Calculated properties

Calculations on the (0001) phenacite-type germanium(IV) nitride surface (7.8 Å thick film) with DFT (PBEsol) (remark: doubtful: it includes the strain energy of another functional's geometry) yield a surface energy γ of 2.15 J/m2. With PET-OMat-S (machine-learned potential), we obtain for the (110) sphalerite-type cadmium selenide surface (4.3 Å thick film) a surface energy γ of 0.21 J/m2. With PET-OMat-S (machine-learned potential), we obtain for the (112̄0) FeNi surface in P6̄m2, #187 (6.3 Å thick film) a surface energy γ of 2.34 J/m2. Calculations on the (110) ordered Sc₀.₆In₀.₂Al₀.₂N surface in I4mm, #107 (6.7 Å thick film) with PET-MAD-S 1.6 (machine-learned potential) yield a surface energy γ of 1.16 J/m2. With PET-MAD-S 1.6 (machine-learned potential), we obtain for the (110) ordered SnS₁.₅Te₀.₅ surface in Imm2, #44 (10.9 Å thick film) a surface energy γ of 0.29 J/m2. With PW91, we obtain for the (110) B3 zinc(II) oxide surface (11.5 Å thick film) (remark: doubtful: it includes the strain energy of another functional's geometry) a surface energy γ of 0.89 J/m2. With DFT (PBEsol), we obtain for the (110) palladium surface in Fm3̄m, #225 (16.4 Å thick film) a surface energy γ of 2.10 J/m2. When Pd (fcc, Fm-3m) is measured, the mean surface energy is 2.1 J/m². With r2SCAN meta-GGA, we obtain for the (100) surface of TiW in Cmmm (11.0 Å film) a surface energy γ of 2.79 J/m2. With DFT-LDA, we obtain for the (112̄0) ordered Hg₀.₅Zn₀.₅Te surface in R3m, #160 (6.6 Å thick film) a surface energy γ of 0.33 J/m2. Calculations on the (010) CoNiB₂ surface in Amm2, #38 (7.2 Å thick film) with DFT (PBEsol) yield a surface energy γ of 3.16 J/m2. Calculations on the (110) surface of marcasite-type RuP2 in Pnnm (7.7 Å film) with r²SCAN+rVV10 (remark: doubtful: it includes the strain energy of another functional's geometry) yield a surface energy γ of 2.34 J/m2. With DFT (PBE), we obtain for the (112̄0) BaSrNF surface in R3m, #160 (7.7 Å thick film) a surface energy γ of 0.62 J/m2.